Ga$_2$Al$_2$N$_3$As (#156), applied [0001]–[1$\bar{1}$00] shear of +3.6% | SevenNet-0 (machine-learned potential) | strain-induced change in total energy 1.884 meV/atom | shearing stress (τ) 1.249 GPa
YAgGe (#189), uniaxially strained by -3% along [11$\bar{2}$0] | r²SCAN | strain-induced change in total energy 8.030 meV/atom | tension-positive uniaxial stress -4.082 GPa
lithium hexafluorostannate (#162), uniaxially strained by +1% along [11$\bar{2}$0] | PW91 | strain-induced change in total energy 0.301 meV/atom | tension-positive uniaxial stress 0.761 GPa
KLaTi2O6 (P4/mmm), -3% uniaxial strain along [100] | PET-OMat-S (machine-learned potential) | strain-induced change in total energy 9.330 meV/atom | tension-positive uniaxial stress -8.389 GPa
epsilon-cobalt monosilicide, under biaxial strain of +1% in the (001) plane | GFN1-xTB (tight binding) | strain-induced change in total energy 2.379 meV/atom | average in-plane stress (σ$_{xx}$ + σ$_{yy}$)/2 (tensile > 0) 3.245 GPa
TiSSe, 2D slab, uniaxially strained in-plane by +3%, normal to a shortest lattice vector | GFN1-xTB (tight binding) | strain-induced change in total energy 3.884 meV/atom | uniaxial membrane stress (negative in compression) 1.181 N/m
ordered Ta$_{0.5}$Nb$_{0.5}$Ru$_3$ (#123), +1.6% biaxial strain parallel to (001), zero out-of-plane strain | PET-MAD-S 1.6 (machine-learned potential) | strain-induced change in total energy 11.37 meV/atom | average in-plane stress (σ$_{xx}$ + σ$_{yy}$)/2 (tensile > 0) 7.595 GPa
ordered Ba$_{0.5}$Sr$_{0.5}$ZrO$_3$ (#123), applied [100]–[001] shear of +2.25% | PET-OMAD-S (machine-learned potential) | strain-induced change in total energy 1.653 meV/atom | shearing stress (τ) 1.630 GPa
Hf3WO8 (Pmmm), +3% biaxial strain in the (001) plane, other dimensions held | PBEsol | strain-induced change in total energy 33.86 meV/atom | average in-plane stress (σ$_{xx}$ + σ$_{yy}$)/2 (tensile > 0) 16.55 GPa
Ba$_2$LaTaO$_6$ (#148), under biaxial strain of +1.5% in the (0001) plane | PET-OMAD-S (machine-learned potential) | strain-induced change in total energy 4.865 meV/atom | average in-plane stress (σ$_{xx}$ + σ$_{yy}$)/2 (tensile > 0) 3.238 GPa
galena (lead sulfide) (#225), uniaxially strained by -1.5% along [001] | LDA | strain-induced change in total energy 2.964 meV/atom | tension-positive uniaxial stress -2.509 GPa
zinc-blende aluminum phosphide (#216), under biaxial strain of +1.2% in the (110) plane | GFN1-xTB (tight binding) | strain-induced change in total energy 2.598 meV/atom | average in-plane stress (σ$_{xx}$ + σ$_{yy}$)/2 (tensile > 0) 1.591 GPa
TaSi2C3 (P3m1), +0.5% biaxial strain in the (11-20) plane | MACE-MPA-0 (machine-learned potential) | strain-induced change in total energy 0.675 meV/atom | average in-plane stress (σ$_{xx}$ + σ$_{yy}$)/2 (tensile > 0) 1.843 GPa
GaBNP (#187), uniaxially strained by +1.6% along [11$\bar{2}$0] | PBEsol+D3 | strain-induced change in total energy 4.040 meV/atom | tension-positive uniaxial stress 5.651 GPa
sodium oxide (#225), under biaxial strain of +2.4% in the (110) plane | PBEsol | strain-induced change in total energy 4.472 meV/atom | average in-plane stress (σ$_{xx}$ + σ$_{yy}$)/2 (tensile > 0) 2.163 GPa
ordered Sc$_{0.75}$In$_{0.25}$N (#166), uniaxially strained by +1.5% along [1$\bar{1}$00] | WC | strain-induced change in total energy 2.871 meV/atom | tension-positive uniaxial stress 5.217 GPa
YTlBr$_4$ (#65), uniaxially strained by +0.75% along [001] | LDA | strain-induced change in total energy 0.141 meV/atom | tension-positive uniaxial stress 0.203 GPa
CuGaBr$_4$ (#12), uniaxially strained by +0.5% along [010] | LDA | strain-induced change in total energy 0.108 meV/atom | tension-positive uniaxial stress 0.301 GPa
ordered Na$_{0.5}$Li$_{0.5}$BO$_2$ (#82), uniaxially strained by -2.4% along [110] | PET-OMat-S (machine-learned potential) | strain-induced change in total energy 2.746 meV/atom | tension-positive uniaxial stress -4.410 GPa
copper gallium sulfide (#156), under biaxial strain of -3% in the (0001) plane | PET-MAD-S 1.6 (machine-learned potential) | strain-induced change in total energy 17.40 meV/atom | average in-plane stress (σ$_{xx}$ + σ$_{yy}$)/2 (tensile > 0) -5.029 GPa
BiSbSTe$_2$, 2D slab, in-plane ε$_{xx}$ = ε$_{yy}$ = +1% | PBE | strain-induced change in total energy 1.268 meV/atom | mean in-plane 2D stress (positive = tensile) 0.767 N/m
In$_2$GaAs$_2$Sb (#44), under biaxial strain of +0.75% in the (001) plane | PBE | strain-induced change in total energy 0.697 meV/atom | average in-plane stress (σ$_{xx}$ + σ$_{yy}$)/2 (tensile > 0) 0.518 GPa
HgBa$_2$Ca$_2$Cu$_3$O$_8$ (#123), +1% biaxial strain parallel to (001), zero out-of-plane strain | PET-OMAD-S (machine-learned potential) | strain-induced change in total energy 2.635 meV/atom | average in-plane stress (σ$_{xx}$ + σ$_{yy}$)/2 (tensile > 0) 2.812 GPa
PbGeCSi (#156), under biaxial strain of -2.4% in the (0001) plane | r²SCAN (remark: doubtful: it includes the strain energy of another functional's geometry) | strain-induced change in total energy 21.00 meV/atom
tetragonal lithium indium oxide, under biaxial strain of +3.6% in the (001) plane | PBEsol | strain-induced change in total energy 17.04 meV/atom | average in-plane stress (σ$_{xx}$ + σ$_{yy}$)/2 (tensile > 0) 6.762 GPa
ordered Ba$_{0.5}$Ca$_{0.5}$Hf$_{0.5}$Zr$_{0.5}$O$_3$ (#82), under biaxial strain of -1% in the (100) plane | PBEsol | strain-induced change in total energy 3.167 meV/atom | average in-plane stress (σ$_{xx}$ + σ$_{yy}$)/2 (tensile > 0) -3.540 GPa
SiO2 (I4/mmm), +1.5% biaxial strain in the (001) plane, other dimensions held | MACE-MPA-0 (machine-learned potential) | strain-induced change in total energy 6.339 meV/atom | average in-plane stress (σ$_{xx}$ + σ$_{yy}$)/2 (tensile > 0) 3.694 GPa
tetragonal ruthenium sesquisilicide, uniaxially strained by -3% along [001] | PET-MAD-S 1.6+D3(BJ) (machine-learned potential) | strain-induced change in total energy 9.616 meV/atom | tension-positive uniaxial stress -7.567 GPa
BiVC$_2$ (#186), +2.4% biaxial strain parallel to (0001), zero out-of-plane strain | SevenNet-0+D3(BJ) (machine-learned potential) (remark: doubtful: it relaxed to a cell whose proportions differ from the given one's by over 8%) | strain-induced change in total energy 12.18 meV/atom | average in-plane stress (σ$_{xx}$ + σ$_{yy}$)/2 (tensile > 0) 5.429 GPa
ordered HfSnS$_{3.5}$Se$_{0.5}$ (#8), under biaxial strain of +2% in the (001) plane | SevenNet-0 (machine-learned potential) | strain-induced change in total energy 4.251 meV/atom | average in-plane stress (σ$_{xx}$ + σ$_{yy}$)/2 (tensile > 0) 1.373 GPa
CuAu-ordered Al$_{0.5}$Ga$_{0.5}$As, under biaxial strain of -1.5% in the (110) plane | PBE+D3 | strain-induced change in total energy 3.675 meV/atom | average in-plane stress (σ$_{xx}$ + σ$_{yy}$)/2 (tensile > 0) -1.713 GPa
ordered Cd$_{0.5}$Zn$_{0.5}$S (#160), applied [11$\bar{2}$0]–[1$\bar{1}$00] shear of +1.12% | Stillinger-Weber (force field) | strain-induced change in total energy 0.384 meV/atom | shearing stress (τ) 0.475 GPa